Simulation summary

monoclinic La2MgHfO6 [P2_1/c, no. 14] by r2SCAN => shear modulus μ 80.4 GPa, tensile modulus 205 GPa, Poisson's ratio 0.27, theoretical density 7.28 g/cm^3, incompressibility K 150 GPa, universal anisotropy 0.12